{"formula": "reaction Ir(MeCp)(cod)* → Ir(cyclo[CCH2CH2CHCHCH2CH2CH])(MeCp)* + H* on Ir(111) precovered with 5.6 CO per nm²", "case": "1.61 nm² cell, cod: 1,5-cyclooctadiene", "xc": "r2SCAN+rVV10//rev-vdW-DF2", "remark": "the same calculation in rev-vdW-DF2 missed its lab check on clean surfaces' barriers; any barrier to entering the layer is left out", "E_a,app (from the gas-phase reactant) [eV]": -0.91}
{"formula": "cubic yttrium oxide", "case": "Al substitutional on Y next to an Al substitutional on Y, charge -1, spin 1/2, on the Y site with 6 O at a mean 2.28 Å and the Y site with 6 O at a mean 2.28 Å, about C1 symmetry, nucleus: Al with 4 O at 1.82 to 1.86 Å, part of the defect, 3.26 Å from the atom with the most spin", "xc": "r2SCAN on HSE06 geometries", "remark": "the isotropic part lacks core polarization", "isotropic hyperfine parameter a for ²⁷Al [MHz]": 31.4, "²⁷Al anisotropic hyperfine constant b (A∥ = a + 2b) [MHz]": 0.65}
{"formula": "short-circuited stack of SrO-terminated SrRuO3(001) bottom electrode, tetragonal P4mm PbTiO3 (001) film and Al(001) top electrode", "case": "17 cation planes terminated by TiO2, cubic perovskite SrRuO3 and fcc Al electrodes strained to the film, abrupt, single domain, P pointing away from the top electrode", "xc": "spin-polarized r2SCAN+rVV10 on geometries relaxed without spin", "remark": "the same calculation in HSE06 missed its lab check; an electrode reconstructed; carriers spilled into the film in r2SCAN+rVV10, so barriers and fields reflect a pinned band edge, not the interface", "electron barrier height for polarization directed away from the interface [eV]": -0.12, "electron SBH at the interface on the head side of the polarization vector [eV]": -0.15, "depth of the valence-band maximum below the electrode Fermi level (P away from the interface) [eV]": 2.12, "hole Schottky barrier height with polarization pointing toward the interface [eV]": 2.15}
{"formula": "yttrium-doped HfO2 in the polar Pca2_1 phase, Y on 12.5% of cation sites with compensating V_O on 3.12% of O sites", "case": "polar-phase (111) in-plane lattice, ε_∥ = 0%, this phase in its lowest-energy epitaxial orientation, single quasirandom Hf28Y4O62 supercell", "xc": "HSE06 on r2SCAN+rVV10 geometries", "remark": "not checked against measurements", "offset of the highest occupied level from that of the polar Pca2_1 film, aligned at the anions [eV]": 0.00, "E_CBM − E_CBM(polar Pca21 film), aligned at the anions [eV]": 0.00}
{"formula": "amorphous In-Ga-Zn-O (In:Ga:Zn = 2:1:3)", "case": "Ga atom (bonded to 4 O; 2.90 Å from the defect) at an O vacancy holding two H (charge +2; as one H on metal and a hydroxyl; the missing O was bonded to 3 In and 1 Zn; nearest metals In at 2.1 Å, In at 2.1 Å, Zn at 2.5 Å, In at 2.6 Å and Zn at 3.2 Å)", "xc": "DFT (r2SCAN)", "remark": "such values missed their lab check; a learned potential made the glass", "nuclear quadrupole coupling constant C_Q of ⁷¹Ga [MHz]": 15.9, "asymmetry parameter of the nuclear quadrupole interaction": 0.76}
{"formula": "hydroxylated α-Al2O3(0001), with 15.3 bridging OH per nm²", "case": "reaction O-H* + SiMe(NMe2)3 → O-SiMe(NMe2)2* + HNMe2 (first ligand exchange), 1.37 nm² cell", "xc": "HSE06-D3(BJ)//r2SCAN+rVV10", "remark": "not checked against measurements", "energy of adsorption of the unreacted species (exothermic taken as negative) [eV]": -0.90, "ΔE from infinitely separated reactants to infinitely separated products [eV]": -0.82, "E(separated products) − E(separated reactants) at the best site found [eV]": -0.99, "energy of reaction with all products still adsorbed, relative to the isolated reactants [eV]": -1.37, "desorption energy of the gas-phase product [eV]": 0.55}
{"formula": "amorphous InGaZnO4 with an amorphous Al2O3 overlayer", "case": "added Sn atom (bonded to 5 O at 1.96 to 2.13 Å; 0.5 Å into the amorphous InGaZnO4 from the interface) at Sn on Ga's site with added H (charge +2; 1.1 Å into the amorphous InGaZnO4 from the interface) in a stack", "xc": "PBEsol ΔSCF on HSE06 geometries", "remark": "atoms' shifts narrowly missed their lab check; one small model of the interface; includes a wider rearrangement of the stack", "Sn 3d5/2 BE vs. amorphous InGaZnO4 VBM (calibrated to one measured line) [eV]": 485.86}
{"formula": "divanadium nitride", "sg": "P-31m, no. 162", "case": "Rh diffusion via vacancies, on the V sublattice, in a pair with one V vacancy", "xc": "DFT (r2SCAN)", "Q_B(Rh, TS) from Bader charge analysis [e]": -0.36, "m_Rh at the TS [μ_B]": 0, "defect relaxation volume in the saddle-point configuration [Å^3]": 0.4, "d_min(Rh-N) at the TS [Å]": 2.03, "d_min(Rh-V) at the TS [Å]": 2.63}
{"formula": "wurtzite gallium nitride", "sg": "P6_3mc, no. 186", "case": "N monovacancy next to a Cd substitutional on Ga, charge +2, atom: Ga with 3 N at 1.87 to 1.88 Å, 2.3 Å from the defect", "xc": "HSE06 ΔSCF on r2SCAN geometries", "remark": "such values missed their lab check, which had only other elements", "Ga 2p core-level shift relative to the perfect crystal [eV]": 1.77}
{"formula": "(101) face of α-cristobalite (SiO2) bearing 4.9 single silanols (≡Si–OH) per square nanometre", "case": "reaction O-H* + Si(OEt)4 + MeNH2 → O-Si(OEt)3* + EtOH + MeNH2 (first ligand exchange), 1.63 nm² surface cell", "xc": "r2SCAN+rVV10", "ZPE correction to the activation energy relative to the adsorbed state [eV]": 0.02, "zero-point energy of the transition state relative to that of the isolated reactants [eV]": 0.10, "zero-point correction to the co-adsorption energy of both molecules before reaction [eV]": 0.09, "zero-point energy correction to the reaction energy (separated reactants to separated products) [eV]": 0.00}
{"formula": "Si(100)-(2×1), with one Cl on each dimer atom", "case": "recoil ejection of Si from the surface, kick along the outward normal to the Si atom, which has 4 Si-Si bonds to the surface and lies 3.15 Å below the highest atom, 1.18 nm² cell at 0 K", "xc": "DFT (r2SCAN)", "⟨d(Si-Si)⟩ to the surface before the kick [Å]": 2.36}
{"formula": "amorphous In-Ga-Zn-O (In:Ga:Zn = 3:1:1)", "case": "Ga atom (neighbours O at 1.82, 1.83 and 1.84 Å; H at 1.59 Å; nearest metal In at 2.84 Å; 1.59 Å from the defect) at an O vacancy holding one H (charge +1; as H on metal; the missing O was bonded to 2 In, 1 Ga and 1 Zn; nearest metals Ga at 1.8 Å, Zn at 2.3 Å, In at 2.6 Å, In at 2.9 Å and In at 3.1 Å)", "xc": "DFT (r2SCAN)", "remark": "such values missed their lab check; a learned potential made the glass", "nuclear quadrupole coupling constant C_Q of ⁷¹Ga [MHz]": 16.5, "asymmetry parameter of the nuclear quadrupole interaction": 0.35}
{"formula": "wurtzite AlN", "sg": "P63mc", "case": "Sc on Al's site next to interstitial N, charge -1", "xc": "DFT (r2SCAN)", "remark": "such values missed their lab check", "initial-state ΔBE(N 1s) vs. defect-free crystal (single atom at r = 1.0 Å from defect center) [eV]": -0.72, "initial-state ΔBE(N 1s) vs. defect-free crystal (single atom at r = 1.5 Å from defect center) [eV]": -0.72, "initial-state N 1s core-level binding-energy shift relative to the perfect crystal (single atom 2.4 Å from the defect center, lower value of the 2 inequivalent sites at that distance) [eV]": -1.06, "initial-state N 1s core-level binding energy shift relative to the pristine crystal for an atom 2.4 Å from the defect center (higher value of 2 inequivalent site types at that distance) [eV]": -0.92, "initial-state ΔBE(N 1s) vs. defect-free crystal (single atom at r = 2.9 Å from defect center) [eV]": -1.06, "initial-state N 1s core-level binding-energy shift relative to the perfect crystal (single atom 3.1 Å from the defect center, lower value of the 2 inequivalent sites at that distance) [eV]": -0.87}
{"formula": "amorphous Ru50Ti50 with one Ru atom replaced by W", "case": "averaged over the different sites", "xc": "DFT (r2SCAN)", "remark": "a learned potential made the glass", "net Bader charge of W [e]": -0.53, "volume assigned to tungsten by Bader partitioning of the charge density [Å^3]": 19.8, "magnetic moment on W [μ_B]": 0, "nearest-neighbour distance from W [Å]": 2.52}
{"formula": "clean β-Ga2O3(010) slab", "case": "F atom (bonded to C; F-C 1.32 Å; one of 3 alike) of intact adsorbed hexafluoroacetylacetone (enol), surface concentration Γ = 0.73 nm⁻²", "xc": "HSE06 ΔSCF on r2SCAN+rVV10 geometries", "remark": "not checked against measurements; the surface is metastable, as it has a lower form; at best metastable, as a reacted form is lower; a bond of the surface opens", "core-level F 1s binding-energy shift relative to F bonded to C in gaseous Hhfac, a mean over 3 such atoms [eV]": -0.05}
{"formula": "SiC", "sg": "P63mc", "case": "W on Si's site at the C core of the Frank partial of vacancy type, 4H polytype, Burgers vector 1/4[0001], line along ⟨11-20⟩, fault plane (0001), lowest core structure found, one defect per 12.3 Å of line", "xc": "DFT (r2SCAN)", "remark": "not checked against measurements", "core-site defect level (+1/0) above bulk E_v [eV]": 1.07, "charge transition level ε(+2/+1) in the bulk, relative to the VBM [eV]": 0.77, "charge transition level ε(+1/0) in the bulk, relative to the VBM [eV]": 1.34}
{"formula": "reaction Mo((CH3)3CN)2Cl2* → Mo(CH3C(CH2)(CH3)N)((CH3)3CN)Cl2* + H* on Mo(110) precovered with 11.4 Si per nm²", "case": "1.75 nm² surface supercell", "xc": "harmonic transition-state theory on rev-vdW-DF2", "remark": "this method missed its lab check on clean surfaces' barriers; the surface itself rearranges; may be too fast, as any rise to the separated fragments isn't counted", "log10 of the reaction probability per incident gas molecule at 300 °C": -1.4}
{"formula": "HfZrO4", "sg": "Pc", "case": "Cr on Hf's site, polar orthorhombic phase, Hf and Zr in alternate (001) planes, charge -1, spin 3/2, about C1 symmetry, nucleus: O with 1 Cr at 2.00 Å, 1 Hf at 2.03 Å and 1 Zr at 2.15 Å, 2.0 Å from the atom with the most spin", "xc": "hybrid DFT (HSE06)", "principal component of A(¹⁷O) with the smallest absolute value [MHz]": 0.89, "¹⁷O A-tensor eigenvalue of intermediate magnitude [MHz]": 2.15, "¹⁷O HFC principal value A_ii (greatest in magnitude) [MHz]": 5.80, "A_iso^core(¹⁷O) [MHz]": -0.27}
{"formula": "Al4Sb3As", "sg": "P-43m", "case": "Ir on Al's site, an ordered alloy", "xc": "DD-RSH-CAM", "distance between Ir and its nearest neighbor As in the -2 charge state [Å]": 2.43, "Ir displacement from the ideal lattice site, charge state -2 [Å]": 0.23}
{"formula": "solid Fe(C5H6ClO2)3 (C5H6ClO2 has SMILES CC(=O)C(Cl)=C(C)[O-])", "case": "molecular crystal, space group C2/c, 2 formula units per primitive cell", "xc": "rev-vdW-DF2", "remark": "this method missed its lab check on differences between like compounds; this functional's sublimation energies depend on the pseudopotentials", "magnitude of the static lattice energy (vibrations neglected) [kJ/mol]": 153.1, "latent heat of sublimation at 298 K, estimated by subtracting 2RT from the static energy [kJ/mol]": 148.1, "energy required to separate the crystal into isolated molecules frozen at their crystal geometry [kJ/mol]": 161.3, "monomer relaxation energy E(optimized) − E(crystal geometry) [kJ/mol]": -8.2}
{"formula": "Ge(100)-(2×1), with one SH and one H on each dimer, and every SH on the same side of the row", "case": "Ti atom (in Cl3Ti; bonded to 3 Cl, and to S of the surface) of the adsorbed product of the step S-H* + TiCl4 → S-TiCl3* + HCl, coverage 0.78 per nm²", "xc": "HSE06 ΔSCF on r2SCAN+rVV10 geometries", "remark": "not checked against measurements; the product may have lower forms; less sure, as electrons probably drifted into a level that the hole pulls down; less sure for a transition metal in a compound", "Ti 2p3/2 BE shift from Ti with 4 bonded Cl neighbors in TiCl4 vapor [eV]": -3.12}
{"formula": "OH-terminated m-ZrO2(-111) (4.5 bridging OH nm⁻²)", "case": "surface Zr atom (bonded to H and 6 O; 1.3 Å below the adsorbate-free surface's top heavy atom) beside the adsorbed product of the step O-Zr(C5H5)(NMe2)2* → O-ZrH(C5H5)(NMe2)* + MeN=CH2 (earlier: ZrCp(NMe2)3 binds at O-H and loses NMe2 as HNMe2), surface concentration Γ = 0.75 nm⁻²", "xc": "r2SCAN ΔSCF on r2SCAN+rVV10 geometries", "remark": "its lab check passed, but had no case like this; the product may have lower forms; less sure for a transition metal in a compound", "ΔE_B(Zr 3d5/2) relative to the substrate line [eV]": 0.03, "Zr 3d5/2 CLS in the initial-state approximation, relative to the substrate peak [eV]": 0.03, "final-state contribution to the Zr 3d5/2 core-level shift relative to the substrate peak [eV]": 0.00}
{"formula": "(11-20) surface of α-AlF3", "case": "ligand transfer F* + B(CH3)3 → CH3* + BF(CH3)2, which hands CH3 to a top Al atom (originally bonded to 5 F), surface unit cell of 1.39 nm²", "xc": "r2SCAN+rVV10", "d(C–Al) of the new bond in the product [Å]": 1.93}
{"formula": "wurtzite zinc oxide", "sg": "P6_3mc, no. 186", "case": "Pb substitutional on Zn, charge +1, spin 1/2, about C3v symmetry, nucleus: Zn with 4 O at 1.94 to 2.00 Å, 3.34 Å from the atom with the most spin, mean of 6 alike", "xc": "DD-PBE0 on HSE06 geometries", "quadrupole coupling constant of ⁶⁷Zn [MHz]": 9.54, "local spin population from Voronoi analysis [electrons]": 0.002}